1. orthorhombic ZnSeO₄ (zinc selenate) [Cmcm], holes: r2SCAN with spin–orbit coupling thermoelectric power at 900 K and a carrier density of 1e+18 cm⁻³ 795 μV/K, thermoelectric power at 900 K and a carrier density of 1e+19 cm⁻³ 596 μV/K, thermoelectric power at 900 K and a carrier density of 1e+20 cm⁻³ 399 μV/K, thermoelectric power at 900 K and a carrier density of 1e+21 cm⁻³ 208 μV/K
2. orthorhombic barium orthosilicate [Pnma], holes: HSE06 with spin–orbit coupling thermoelectric power at 300 K and a carrier density of 1e+18 cm⁻³ 758 μV/K, thermoelectric power at 300 K and a carrier density of 1e+19 cm⁻³ 559 μV/K, thermoelectric power at 300 K and a carrier density of 1e+20 cm⁻³ 361 μV/K, thermoelectric power at 300 K and a carrier density of 1e+21 cm⁻³ 161 μV/K
3. orthorhombic Ba(OH)₂·3H₂O [Pnma]: r2SCAN+rVV10 (remark: without LO-TO splitting) highest Γ-point phonon frequency 3687 cm^-1
4. Au7P10I [P-31m]: r2SCAN with spin–orbit coupling (remark: The undoped crystal's own electrons and holes change the coefficient by 10 μV/K or more up to 10¹⁸ per cm³ at 600 K and up to 10¹⁹ at 900 K, and the second set's often at heavier doping and lower temperature too. Those values, of which some even have their sign reversed, hang on the gap, and on giving electrons and holes the same relaxation time. r2SCAN usually makes a gap too narrow. HSE06 gives these bands a gap of 0.83 eV) Seebeck coefficient at zero doping and T = 300 K -194 μV/K, Seebeck coefficient at zero doping and T = 600 K -159 μV/K, Seebeck coefficient at zero doping and T = 900 K -164 μV/K
5. hexagonal NdCdGa [P6̄2m]: HSE06 intrinsic σ/τ at 300 K 53 ×10¹⁸ per Ω m s, intrinsic σ/τ at 600 K 53 ×10¹⁸ per Ω m s, intrinsic σ/τ at 900 K 55 ×10¹⁸ per Ω m s
6. Zn2TiF8 [C2/m], electrons: r2SCAN with spin–orbit coupling (remark: The electrons are so heavy that they may hop rather than move in bands, which the calculation assumes) highest power factor normalised by the relaxation time at 300 K 5.4 ×10¹⁰ W/(m K² s), highest power factor normalised by the relaxation time at 600 K 6.0 ×10¹⁰ W/(m K² s), highest power factor normalised by the relaxation time at 900 K 4.9 ×10¹⁰ W/(m K² s)
7. GdWO4Cl [C2/m]: r2SCAN centroid of the Gd-projected phonon DOS 127 cm^-1, centroid of the W-projected phonon DOS 205 cm^-1, centroid of the O-projected phonon DOS 446 cm^-1, centroid of the Cl-projected phonon DOS 159 cm^-1
8. hexagonal BaP [P6̄2m]: r2SCAN+rVV10 and r2SCAN largest squared electromechanical coupling factor for thickness-shear vibration 0.8 %, thin-film piezo coefficient e31f (max.) 0.17 C/m², maximum piezoelectric energy-harvesting figure of merit (FOM) 0.28 GPa
9. scheelite-type hafnium silicate: r2SCAN specific heat capacity at constant volume c_V (T = 298 K) 0.362 J/(g K)
10. tetragonal KAg₂PS₄ [I4̄2m]: r2SCAN with spin–orbit coupling intrinsic σ/τ at 900 K 0.00017 ×10¹⁸ per Ω m s
11. triclinic CuFe₂(AsO₄)₂(OH)₂ [P1̄]: r2SCAN+U phonon free energy F_ph(50 K) 102 meV/atom, phonon free energy F_ph(100 K) 100 meV/atom, phonon free energy F_ph(200 K) 93 meV/atom, phonon free energy F_ph(298 K) 78 meV/atom, phonon free energy F_ph(600 K) 3 meV/atom, phonon free energy F_ph(1000 K) -149 meV/atom
12. Rb2Se2O7 [C2/c]: r2SCAN electron Fröhlich coupling constant 4.73, polaron binding energy E_pol (electron) 145 meV, polaron mass for electrons 2.5 m₀, Fröhlich coupling constant α for holes 26.2, averaged LO-phonon energy E_LO 29 meV
13. trigonal SrGeSeO₆ [P312], at T = 600 K: r2SCAN lattice thermal conductivity κ_L 5.3 W/(m K), lattice thermal conductivity κ_l in the absence of isotopic disorder 5.4 W/(m K), lattice thermal conductivity at a grain size of 100 nm 4.3 W/(m K), lattice component of thermal diffusivity 1.8 mm²/s, constant-volume volumetric heat capacity ρc_v 2.98 MJ/(m³ K), heat-capacity-weighted anharmonic phonon linewidth as a percentage of frequency 2.5
14. monoclinic ThTa₂O₇ [C2/m]: r2SCAN dν/dP of the highest-wavenumber mode 5.3 cm-1/GPa, Grüneisen constant of the highest-frequency vibration 1.18, minimum Grüneisen coefficient of vibrational modes with wavenumbers of at least 50 cm-1 -0.97, bulk modulus B 182 GPa
15. tetragonal AuAlSe₂ [P4₂/m], holes: r2SCAN with spin–orbit coupling thermoelectric power at 600 K and a carrier density of 1e+18 cm⁻³ 621 μV/K, thermoelectric power at 600 K and a carrier density of 1e+19 cm⁻³ 423 μV/K, thermoelectric power at 600 K and a carrier density of 1e+20 cm⁻³ 232 μV/K, thermoelectric power at 600 K and a carrier density of 1e+21 cm⁻³ 80 μV/K
16. tetragonal HoSe₂ [P4/nmm], electrons: r2SCAN with spin–orbit coupling (remark: The undoped crystal's own electrons and holes change the coefficient by 10 μV/K or more up to 10²¹ per cm³ at 300 K, up to 10²¹ at 600 K and up to 10²¹ at 900 K, and the second set's often at heavier doping and lower temperature too. Those values, of which some even have their sign reversed, hang on the overlap, and on giving electrons and holes the same relaxation time. r2SCAN can close a real gap) thermoelectric power at 300 K and a carrier density of 1e+18 cm⁻³ 0 μV/K, thermoelectric power at 300 K and a carrier density of 1e+19 cm⁻³ 0 μV/K, thermoelectric power at 300 K and a carrier density of 1e+20 cm⁻³ 0 μV/K, thermoelectric power at 300 K and a carrier density of 1e+21 cm⁻³ 2 μV/K